## Ag8SiGe3S12 (P1)
DFT (PBEsol) results
computed electronic band gap: 0.89 eV

## triclinic C5H4N2O3S2 (P-1, No. 2)
CAM-B3LYP results
computed electronic band gap: 6.00 eV

## orthorhombic Au4Hg3 (Immm, No. 71)
HSEsol results
computed electronic band gap: 0.00 eV

## monoclinic AgBa4Pt (C2/m, No. 12)
hybrid DFT (HSE06) results
computed electronic band gap: 0.00 eV

## trigonal BiHInRb (P3m1, No. 156)
r²SCANh results
remark: doubtful
computed electronic band gap: 0.68 eV

## tetragonal AlFeLa2O6 (P4/mmm, No. 123)
HISS results
computed electronic band gap: 3.41 eV

## tetragonal AlCoIrMn (P4_222, No. 93)
hybrid DFT (HSE06) results
computed electronic band gap: 0.00 eV

## Ba3HfTi2O9 (Amm2), -0.75% biaxial strain in the (010) plane
hybrid DFT (HSE06) results
computed electronic band gap: 4.02 eV

## monoclinic AgAl5BaNi (C2/c, No. 15)
PBEsol+DMFT results
computed electronic band gap: 0.00 eV

## trigonal AgBaFeNaO8V2 (P3m1, No. 156), +2% biaxial strain in the (0001) plane
LAK results
remark: doubtful: a missing or small moment may come from starting with too little spin, or none
computed electronic band gap: 1.75 eV

## monoclinic Cd4GeO8Si (P2/m, No. 10)
hybrid DFT (HSE06) results
computed electronic band gap: 2.43 eV

## rhombohedral CsHgN3O6 (R3, No. 146)
HSEsol results
computed electronic band gap: 2.40 eV

## Hf3S8Ti, isolated sheet, +3% biaxial strain in its plane
TM results
computed electronic band gap: 1.04 eV

## rhombohedral Al7Ta6 (R-3m, No. 166), -3% uniaxial strain along [11-20], other dimensions held
DFT (LDA) results
computed electronic band gap: 0.00 eV

## cubic perovskite Cl3KMn, -2% biaxial strain in the (111) plane
GW (G0W0 from HSE06) results
computed electronic band gap: 6.68 eV

## rhombohedral O7PRh3 (R3m, No. 160), on the lattice of Co3PO7
PBEsol+DMFT results
computed electronic band gap: 0.00 eV